Simulation summary

Y<sub>6</sub>GaP<sub>2</sub>S<sub>3</sub> (C2/m)
functional: r2SCAN
wavelength of the dip in R(λ): 520 nm
dip reflectance: 26 %

BaAgBi<sub>3</sub> (Pmn2<sub>1</sub>)
functional: r2SCAN+rVV10
wavelength of the dip in R(λ): 400 nm
dip reflectance: 47 %

CaCu<sub>2</sub>GaGe (Imm2)
functional: r2SCAN
wavelength of the dip in R(λ): 630 nm
dip reflectance: 47 %

SrAgIn<sub>2</sub> (R-3m)
functional: r2SCAN
wavelength of the dip in R(λ): 530 nm
dip reflectance: 39 %

Ca9Sb3N2 (P-3m1)
functional: r2SCAN+rVV10
wavelength of the dip in R(λ): 600 nm
dip reflectance: 16 %

VCrRh (P4/nmm)
functional: r2SCAN
wavelength of the dip in R(λ): 420 nm
dip reflectance: 59 %

PrAg2In (Fm-3m)
functional: r2SCAN
wavelength of the dip in R(λ): 420 nm
dip reflectance: 45 %

Sr<sub>2</sub>Ag<sub>3</sub>Ga<sub>5</sub> (P-4m2)
functional: r2SCAN
wavelength of the dip in R(λ): 480 nm
dip reflectance: 56 %